DFT results

Fe2LuSi2 [I4/mmm, no. 139]
functional: r2SCAN
mean density of states in a window of roughly ±0.4 eV centred on EF: 0.856 states/eV per atom

TiWNi2Si2 [P21/m], Mn substituting for Ni (site 2 of 2), 1 in 8
functional: v2-sregTM
mean density of states in a window of roughly ±0.4 eV centred on EF: 0.576 states/eV per atom